First-principles data

We ran r2SCAN on WMo2 (No. 63) and found that its states at Fermi level with spin-orbit coupling is 0.47 per eV per atom.
When MnIr4Al5 (No. 123) is calculated with r2SCAN, the states at Fermi level with spin-orbit coupling is 0.18 per eV per atom and the cohesive energy with spin-orbit coupling is 5.54 eV/atom.
We ran r2SCAN on Cs2KAm2Si4O14 (Cmmm) and found that its states at Fermi level with spin-orbit coupling is 0.00 per eV per atom.
We ran r2SCAN on YMg2Au2Zn2 (No. 166) and found that its states at Fermi level with spin-orbit coupling is 0.43 per eV per atom.
We ran r2SCAN on Hf2RuPt5 (No. 55) and found that its states at Fermi level with spin-orbit coupling is 0.56 per eV per atom and its cohesive energy with spin-orbit coupling is 6.49 eV/atom.
When Hf4Ag3Au (No. 99) is calculated with r2SCAN, the states at Fermi level with spin-orbit coupling is 0.48 per eV per atom.
When CsAgPb2Cl7 (No. 119) is calculated with r²SCAN+rVV10, the states at Fermi level with spin-orbit coupling is 0.30 per eV per atom.
When Pt8Zn2Si (No. 12) is calculated with r2SCAN, the states at Fermi level with spin-orbit coupling is 0.56 per eV per atom and the cohesive energy with spin-orbit coupling is 4.79 eV/atom.